First-principles data

According to optB86b-vdW, CrB-type niobium monoboride (sheared by +3% between the [001] and [010] axes) has a density of states within about 0.2 eV of the Fermi level of 0.240 states/eV per atom, a mean Fermi velocity of 5.894 10⁵ m/s, an energy relative to the unstrained cell of 6.165 meV/atom and a shear stress of 5.754 GPa. According to DFT-PBEsol, orthorhombic InPt₂Zn [Pmm2, No. 25] has a density of states within about 0.2 eV of the Fermi level of 0.268 states/eV per atom, a mean Fermi velocity of 10.69 10⁵ m/s, a shear modulus (Hill average) of 31.83 GPa, a Young's modulus (Hill average) of 90.08 GPa, a Poisson's ratio (Hill average) of 0.415 and a longitudinal speed of sound in a polycrystal of 3.821 km/s. According to DFT-PBEsol, tetragonal Ga₃ZnY₄ [P4/mmm, No. 123] has a density of states within about 0.2 eV of the Fermi level of 0.533 states/eV per atom, a shear modulus (Hill average) of 40.60 GPa, a Young's modulus (Hill average) of 102.5 GPa, an elastic constant C11 of 139.9 GPa, an elastic constant C12 of 18.21 GPa and an elastic constant C13 of 56.58 GPa. At the HISS level, tetragonal YLa₂Mg [I-4m2, No. 119] (remark: doubtful: the average over energy may be far from the value at the Fermi level itself, and can even change the other way) shows a density of states within about 0.2 eV of the Fermi level of 1.266 states/eV per atom. According to optB86b-vdW, cubic AgRuMo₆ [Pm-3, No. 200] has a density of states within about 0.2 eV of the Fermi level of 1.224 states/eV per atom. At the DFT (LDA) level, hexagonal AlPd₃ [P6₃/mmc, No. 194] shows a density of states within about 0.2 eV of the Fermi level of 0.835 states/eV per atom. At the DFT-PBEsol level, VMo2CrO6 [R3] shows a density of states within about 0.2 eV of the Fermi level of 0.452 states/eV per atom. According to DFT (LDA), trigonal In₃BP₃Sb [P3m1, No. 156] has a density of states within about 0.2 eV of the Fermi level of 0.193 states/eV per atom. At the DFT-r2SCAN level, rhombohedral Fe₃VZr₂ [R-3m, No. 166] (at 16 GPa) (remark: doubtful) shows a density of states within about 0.2 eV of the Fermi level of 0.719 states/eV per atom, a spin polarisation near the Fermi level of 19.59 % and a largest spin moment on one atom of 1.992 μB. According to optB88-vdW, rhombohedral PdRhBa₂ [R3m, No. 160] (uniaxial strain ∥ [1-100]: +1.5%) has a density of states within about 0.2 eV of the Fermi level of 0.665 states/eV per atom and a mean Fermi velocity of 2.642 10⁵ m/s. At the DFT-HSE06 level, rock-salt hafnium mononitride (-1% isotropic strain within the (111) plane) shows a density of states within about 0.2 eV of the Fermi level of 0.257 states/eV per atom, a mean Fermi velocity of 12.43 10⁵ m/s, an energy relative to the unstrained cell of 2.925 meV/atom and a mean in-plane stress, positive in tension of -4.417 GPa. According to DFT-PBEsol, orthorhombic Pd₂MgCa₂ [Immm, No. 71] (+0.8% isotropic strain within the (001) plane) has a density of states within about 0.2 eV of the Fermi level of 0.420 states/eV per atom, an energy relative to the unstrained cell of 1.104 meV/atom and a mean in-plane stress, positive in tension of 0.967 GPa. According to HSE12+SOC, hexagonal ScSe (scandium monoselenide) [P-6m2, No. 187] has a density of states within about 0.2 eV of the Fermi level of 1.008 states/eV per atom and a mean Fermi velocity of 3.310 10⁵ m/s. According to DFT-HSE06, hexagonal GaW₂C [P6₃/mmc, No. 194] (at 6 GPa) has a density of states within about 0.2 eV of the Fermi level of 0.401 states/eV per atom. At the r²SCAN+rVV10+SOC level, monoclinic FeAsS₄ [C2/m, No. 12] (remark: not the ground state) shows a density of states within about 0.2 eV of the Fermi level of 0.044 states/eV per atom, a largest spin moment on one atom of 1.190 μB and a largest orbital moment on one atom, in size of 0.032 μB. At the AM05 level, hcp magnesium metal [P6₃/mmc, No. 194] (uniaxial strain ∥ [11-20]: -3.6%) shows a density of states within about 0.2 eV of the Fermi level of 0.396 states/eV per atom, a mean Fermi velocity of 9.358 10⁵ m/s, a Drude plasma energy (mean over directions) of 7.572 eV, a resistivity times mean free path, ρλ (mean over directions) of 9.947 10⁻¹⁶ Ω m² and a uniaxial stress, positive in tension of -1.894 GPa. At the SCAN level, cubic PtCoGe [F-43m, No. 216] shows a density of states within about 0.2 eV of the Fermi level of 0.463 states/eV per atom and a mean Fermi velocity of 6.336 10⁵ m/s. At the MS-PBEl level, monoclinic Al₅Ir₃ [P2/m, No. 10] shows a density of states within about 0.2 eV of the Fermi level of 0.345 states/eV per atom. According to r²SCAN+rVV10, monoclinic Pt₇AgGe₂ [Cm, No. 8] (remark: doubtful) has a density of states within about 0.2 eV of the Fermi level of 0.469 states/eV per atom. According to PBEsol+SOC, LaAuSn [P63mc] has a density of states within about 0.2 eV of the Fermi level of 0.206 states/eV per atom. According to SOGGA, rhombohedral ScSn₂SbS₅ [R3m, No. 160] has a density of states within about 0.2 eV of the Fermi level of 0.104 states/eV per atom. According to vdW-DF2, Pd3Rh [Pm-3m] (on the lattice of Pd3Ag) has a density of states within about 0.2 eV of the Fermi level of 2.459 states/eV per atom. According to DFT-PBEsol, hexagonal Cu₃N (cuprous nitride) [P6₃22, No. 182] (same cell size and shape as Ni₃N) has a density of states within about 0.2 eV of the Fermi level of 0.371 states/eV per atom. According to mBEEF, tetragonal PdMgSrGe₂ [I-4m2, No. 119] (sheared by +4.5% between the [100] and [001] axes) has a density of states within about 0.2 eV of the Fermi level of 0.330 states/eV per atom, an energy relative to the unstrained cell of 5.516 meV/atom and a shear stress of 2.322 GPa. At the DFT-r2SCAN level, monoclinic Si₃C₂ [Cm, No. 8] (+1.6% biaxial strain parallel to (001), zero out-of-plane strain) shows a density of states within about 0.2 eV of the Fermi level of 0.143 states/eV per atom, an energy relative to the unstrained cell of 6.777 meV/atom and a mean in-plane stress, positive in tension of 5.491 GPa. According to DFT-PBEsol, TaWNb2P4 [Fmm2] (on the lattice of TaWMo2P4) has a density of states within about 0.2 eV of the Fermi level of 0.289 states/eV per atom. According to DFT-PBEsol, rhombohedral Sn₃Si₅ [R3m, No. 160] (at 4 GPa) has a density of states within about 0.2 eV of the Fermi level of 0.055 states/eV per atom. At the DFT-PBEsol level, tetragonal TiHf₂Al [P4/mmm, No. 123] (same cell size and shape as HgHf₂Ti) shows a density of states within about 0.2 eV of the Fermi level of 1.124 states/eV per atom and a mean Fermi velocity of 3.119 10⁵ m/s. At the optB88-vdW level, hexagonal Al₃Ag₂Sr [P6/mmm, No. 191] shows a density of states within about 0.2 eV of the Fermi level of 0.312 states/eV per atom. At the HISS level, hexagonal ZrAlSiN [P6₃mc, No. 186] shows a density of states within about 0.2 eV of the Fermi level of 0.453 states/eV per atom. According to DFT-r2SCAN, rhombohedral InTa₂C [R3m, No. 160] has a density of states within about 0.2 eV of the Fermi level of 0.382 states/eV per atom and a mean Fermi velocity of 5.202 10⁵ m/s. At the LDA+SOC level, Hf4BN3 [Pm-3m] shows a density of states within about 0.2 eV of the Fermi level of 0.284 states/eV per atom.